DFT results

adsorbate-free monoclinic HfO₂(1̄11) surface, ordered monolayer of the phosphonic acid C11H23O3P (R-PO(OH)2 → RPO3H* + H*, R = undec-10-enyl, H* on a surface anion), 4.58 molecules per square nanometre, with 2 in the computational cell by r²SCAN+rVV10 on rev-vdW-DF2 geometries (remark: this kind of calculation missed its lab check; such changes were mostly too negative; a proton has passed between the heads, so the equation gives their average form) -> coating-induced vacuum level shift without band bending -0.97 eV
isolated Ag adatom on single-layer MoS₂ by PBEsol (remark: the same calculation in r2SCAN+rVV10 missed its lab check on barriers) -> hopping diffusion barrier E_hop along the lowest-barrier direction 0.075 eV
OH⁻-induced splitting of the Si–N bond of the water-solvated silicon nitride cluster Si(NH₂)₂(OH)-NHSiH₃, 3 additional explicit water molecules, 1 M etchant, associative mechanism by LC-ωPBE-D3(BJ)/SMD//B3LYP-D4 (remark: this method missed its lab check) -> ΔG of the reactant complex vs. separated reactants (25 °C) -1.0 kJ/mol, activation free energy from the separated reactants to the first transition state (Si–O bond formation) at 25 °C 59.1 kJ/mol, G(first intermediate, adduct) − G(separated reactants) at 25 °C 25.4 kJ/mol, Gibbs free energy of the second transition state (H transfer) relative to the separated reactants at 25 °C 57.8 kJ/mol, Gibbs energy ΔG of the 2nd intermediate (addition complex) relative to the infinitely separated reactants at 25 °C 57.9 kJ/mol, G_rel of the product complex (25 °C, reference: infinitely separated reactants) -16.3 kJ/mol
the gas-phase dissociation SnCl4(py) → SnCl3(py) + Cl, py: pyridine by PBE0-D3(BJ)//ωB97X-D3(BJ) (remark: not checked against measurements) -> bond strength (BDE, 0 K) 3.29 eV